Compound, Functional, Remark, Reaction energy with each species adsorbed separately [eV]
Rh(cyclo-CCHCHCHCH)(C2H4)2* → Rh(C2H4)2* + cyclo-CCHCHCHCH* on Rh(111), optB88-vdW//rev-vdW-DF2, this method puts whole depositions too far uphill, 0.51